According to r2SCAN with HSE06 band edges, Al replacing Si in monoclinic HfSnSi$_2$O$_7$ (C2) has a number of unpaired electrons (q = +1) of 0.00, a number of unpaired electrons (q = 0) of 1 and a number of unpaired electrons (q = -1) of 0.00.